crystal & system & method & remark & IR band intensity per simulation cell (electric field along the surface normal) [km/mol] \\
\hline
SiO$_{2}$(101) (α-cristobalite, 4.9 single silanols/nm²) & band of the scissor of OH2 bonded to Y (one mode per cell) at the reacting site after the step Y-O-H* + HfCl4 → Y-O-HfCl3* + HCl (earlier: YCp3 binds at O-H and loses Cp as CpH, then H2O replaces the grafted group's Cp with OH, releasing CpH (twice)), slab model with a cell area of 1.6 nm² & GGA-PBEsol & not checked against measurements; another conformer than in r2SCAN+rVV10; one OH had gained or lost an atom beforehand, which the equation doesn't show; the product may have lower forms & 14 \\